At the CCSD(T)//ωB97X-D3(BJ) level, NCO⁻ formation from Se(NCO)2 by gas-phase DEA with loss of neutral Se(NCO) (remark: not checked against measurements) shows a reaction threshold energy from thermochemistry at 0 K of -1.07 eV.

According to PBE0-D3(BJ)//ωB97X-D3(BJ), the gas-phase dissociative electron attachment e⁻ + Hf(MeCp)2Me(OMe) → Hf(MeCp)Me(OMe)⁻ + MeCp (remark: not checked against measurements) has a reaction threshold energy from thermochemistry at 0 K of 3.81 eV.

At the r2SCAN-D4//ωB97X-D3(BJ) level, the gas-phase dissociative ionization e⁻ + ScEtCl2 → ScEtCl⁺ (rearranged) + Cl + 2 e⁻ (remark: not checked against measurements) shows a reaction threshold energy from thermochemistry at 0 K of 11.48 eV.

According to ωB97M-V//ωB97X-D3(BJ), the gas-phase dissociative ionization e⁻ + GeMe3Et → GeMe2Et⁺ + CH3 + 2 e⁻ (remark: not checked against measurements) has a reaction threshold energy from thermochemistry at 0 K of 9.59 eV.

According to PBE0-D3(BJ)//ωB97X-D3(BJ), the gas-phase dissociative ionization e⁻ + RhMe3 → RhMe2 + CH3⁺ + 2 e⁻ (remark: not checked against measurements) has a reaction threshold energy from thermochemistry at 0 K of 12.37 eV.

According to ωB97M-V//ωB97X-D3(BJ), the gas-phase dissociative ionization e⁻ + In(EtCp)Me2 → In(EtCp)Me⁺ + CH3 + 2 e⁻ (remark: not checked against measurements) has a reaction threshold energy from thermochemistry at 0 K of 8.19 eV.

At the ωB97M-V//ωB97X-D3(BJ) level, the gas-phase dissociative electron attachment e⁻ + GeMe3(CF3) → GeMe3⁻ + CF3 (remark: not checked against measurements) shows a reaction threshold energy from thermochemistry at 0 K of 2.39 eV.

At the B2GP-PLYP-D3(BJ)//ωB97X-D3(BJ) level, dissociative electron capture by gaseous AsOI2 to give AsOI + I⁻ (remark: not checked against measurements) shows a reaction threshold energy from thermochemistry at 0 K of -2.59 eV.

According to CCSD(T)//ωB97X-D3(BJ), the gas-phase ion-pair formation e⁻ + SnMeI2 → SnI2⁻ + CH3⁺ + e⁻ (remark: not checked against measurements) has a reaction threshold energy from thermochemistry at 0 K of 8.97 eV.

At the B2GP-PLYP-D3(BJ)//ωB97X-D3(BJ) level, the gas-phase dissociative electron attachment e⁻ + SnMe3Et → SnMe2Et⁻ + CH3 (remark: not checked against measurements) shows a reaction threshold energy from thermochemistry at 0 K of 1.34 eV.

At the B2GP-PLYP-D3(BJ)//ωB97X-D3(BJ) level, the gas-phase dissociative electron attachment e⁻ + Pt(O2CH)2 → Pt(O2CH) + O2CH⁻ (remark: not checked against measurements) shows a reaction threshold energy from thermochemistry at 0 K of 1.24 eV.

At the ωB97M-V//ωB97X-D3(BJ) level, dissociative electron capture by gaseous C2H5 to give CH3CH + H⁻ (parent molecule: ethyl radical) (remark: not checked against measurements; a ground state's spin is unsure) shows a reaction threshold energy from thermochemistry at 0 K of 3.83 eV.

According to ωB97M-V//ωB97X-D3(BJ), the gas-phase dissociative ionization e⁻ + AuO → Au⁺ + O + 2 e⁻ (remark: not checked against measurements; includes a large, rough spin-orbit shift) has a reaction threshold energy from thermochemistry at 0 K of 11.06 eV.

At the PBE0-D3(BJ)//ωB97X-D3(BJ) level, the gas-phase dissociative electron attachment e⁻ + AlMe2(vinyl) → AlMe(vinyl)⁻ + CH3 (remark: not checked against measurements) shows a reaction threshold energy from thermochemistry at 0 K of 2.50 eV.

At the B2GP-PLYP-D3(BJ)//ωB97X-D3(BJ) level, the gas-phase dissociative ionization e⁻ + Nb(NtBu)Cl → NbCl⁺ + NtBu + 2 e⁻ (remark: not checked against measurements) shows a reaction threshold energy from thermochemistry at 0 K of 12.93 eV.

At the ωB97M-V//ωB97X-D3(BJ) level, dissociative electron attachment to gas-phase POI2 yielding POI⁻ + I (remark: not checked against measurements) shows a reaction threshold energy from thermochemistry at 0 K of -1.26 eV.

According to B2GP-PLYP-D3(BJ)//ωB97X-D3(BJ), the gas-phase electron-impact dissociative ionization e + CH2FO → CH2F⁺ + O + 2e (parent molecule: fluoromethoxy radical) (remark: not checked against measurements) has a reaction threshold energy from thermochemistry at 0 K of 13.24 eV.

According to ωB97M-V//ωB97X-D3(BJ), the gas-phase dissociative electron attachment e⁻ + AlMe2(CH2SiMe3) → AlMe(CH2SiMe3)⁻ + CH3 (remark: not checked against measurements) has a reaction threshold energy from thermochemistry at 0 K of 2.57 eV.

According to r2SCAN-D4//ωB97X-D3(BJ), the gas-phase reaction e + RuO2Br → RuO2 + Br⁺ + 2e (remark: not checked against measurements) has a reaction threshold energy from thermochemistry at 0 K of 15.22 eV.

At the ωB97M-V//ωB97X-D3(BJ) level, the gas-phase dissociative ionization e⁻ + Si(OH)(OtBu)3 → Si(OH)(OtBu)2 + OtBu⁺ (rearranged) + 2 e⁻ (remark: not checked against measurements) shows a reaction threshold energy from thermochemistry at 0 K of 11.36 eV.

At the B2GP-PLYP-D3(BJ)//ωB97X-D3(BJ) level, the gas-phase electron-impact dissociative ionization e + TaCl5(AsH3) → TaCl4(AsH3)⁺ + Cl + 2e (remark: not checked against measurements) shows a reaction threshold energy from thermochemistry at 0 K of 10.48 eV.

According to CCSD(T)//ωB97X-D3(BJ), the gas-phase dissociative ionization e⁻ + RhF2(OH) → RhF(OH) + F⁺ + 2 e⁻ (remark: not checked against measurements) has a reaction threshold energy from thermochemistry at 0 K of 20.35 eV.

At the ωB97M-V//ωB97X-D3(BJ) level, the gas-phase ion-pair formation e⁻ + ReO2H → ReO2⁺ + H⁻ + e⁻ (remark: not checked against measurements; a ground state's spin is unsure) shows a reaction threshold energy from thermochemistry at 0 K of 11.91 eV.

At the CCSD(T)//ωB97X-D3(BJ) level, the gas-phase dissociative ionization e⁻ + BMe(OMe)2 → B(OMe)2 + CH3⁺ + 2 e⁻ (remark: not checked against measurements) shows a reaction threshold energy from thermochemistry at 0 K of 14.32 eV.

According to B2GP-PLYP-D3(BJ)//ωB97X-D3(BJ), the gas-phase dissociative ionization e⁻ + InF3 → InF2 + F⁺ + 2 e⁻ (remark: not checked against measurements) has a reaction threshold energy from thermochemistry at 0 K of 21.67 eV.

At the B2GP-PLYP-D3(BJ)//ωB97X-D3(BJ) level, the gas-phase dissociative electron attachment e⁻ + Mn(MeCp) → Mn + MeCp⁻ (remark: not checked against measurements) shows a reaction threshold energy from thermochemistry at 0 K of 0.59 eV.

According to B2GP-PLYP-D3(BJ)//ωB97X-D3(BJ), the gas-phase dissociative electron attachment e⁻ + PH(NHMe)2 → PH(NHMe) + NHMe⁻ (remark: not checked against measurements) has a reaction threshold energy from thermochemistry at 0 K of 2.71 eV.

According to B2GP-PLYP-D3(BJ)//ωB97X-D3(BJ), dissociative electron ionisation of isolated AsH2(SiH3) to AsH(SiH3)⁺ + H + 2e⁻ (cation rearranged) (remark: not checked against measurements) has a reaction threshold energy from thermochemistry at 0 K of 11.03 eV.

According to PBE0-D3(BJ)//ωB97X-D3(BJ), the gas-phase ion-pair formation e⁻ + EtC≡CEt → CH3CH2CCCH2CH2⁺ (rearranged) + H⁻ + e⁻ (parent molecule: 3-hexyne) (remark: not checked against measurements) has a reaction threshold energy from thermochemistry at 0 K of 10.05 eV.

According to PBE0-D3(BJ)//ωB97X-D3(BJ), dissociative electron attachment to gas-phase AsH(SiH3) yielding As(SiH3)⁻ + H (remark: not checked against measurements) has a reaction threshold energy from thermochemistry at 0 K of 1.31 eV.

At the r2SCAN-D4//ωB97X-D3(BJ) level, the reaction Fe(PF3)3(g) + e⁻ → Fe(PF3)2⁺(g) + PF3(g) + 2e⁻ (remark: not checked against measurements) shows a reaction threshold energy from thermochemistry at 0 K of 8.55 eV.

According to B2GP-PLYP-D3(BJ)//ωB97X-D3(BJ), the gas-phase dissociative ionization e⁻ + MgCp(SMe) → Mg(SMe)⁺ + Cp + 2 e⁻ (remark: not checked against measurements) has a reaction threshold energy from thermochemistry at 0 K of 10.60 eV.